DFT results

- fluorinated monoclinic HfO2(-111), with 18.3 F per nm², one impact of a neutral 50 eV Ne atom, incident along the normal, aimed at a point 0.1 Å from the highest Hf atom, on a line that passes 0.54 Å from F 1.8 Å above the top and 0.10 Å from Hf at the top, slab at 0 K, at the moment of the greatest force on the projectile: DFT-r2SCAN (remark: not checked against measurements; one trajectory, not a mean) P.E. w.r.t. the resting slab and a non-interacting projectile 19.84 eV
- (2×1)-reconstructed silicon (100) surface with one hydrogen atom bonded to each dimer atom, one impact of a neutral 15 eV Ar atom, normal incidence, impact parameter 1.92 Å to Si (1.2 Å below the top) and 0.14 Å to another Si (2.5 Å below the top), slab at 0 K, at the instant of peak force on the projectile: DFT-r2SCAN (remark: not checked against measurements; one trajectory, not a mean) P.E. w.r.t. the resting slab and a non-interacting projectile 9.21 eV
- α-quartz SiO2(0001) with 9.7 geminal silanols per nm², after adding 2.8 HCl per nm², one impact of a neutral 25 eV Ar atom, incident along the normal, aimed at a point 0.1 Å from the highest Si atom, on a line that passes 1.83 Å from H 1.2 Å above the top and 1.46 Å from H 0.7 Å above the top, slab at 0 K, at the moment of the greatest force on the projectile: PBEsol on r2SCAN geometries (remark: not checked against measurements; one trajectory, not a mean) P.E. w.r.t. the resting slab and a non-interacting projectile 8.63 eV
- reconstructed, unterminated β-Si3N4(0001) slab, one impact of a neutral 15 eV Ar atom, 0 K slab, normal-incidence trajectory whose line lies 1.78 Å from N 0.8 Å under the top and 0.46 Å from Si 1.9 Å under the top, taken at the projectile's force maximum: RPBE on r2SCAN geometries (remark: not checked against measurements; one trajectory, not a mean) P.E. w.r.t. the resting slab and a non-interacting projectile 10.00 eV